Computed values

Q: What does hybrid DFT (HSE06) give for FeCuN (P4/nmm)?
A: The calculated band gap is 0.00 eV.

Task: estimate the M08-HX result for CdZn5Te6 (Pmm2).
Answer: calculated band gap 4.68 eV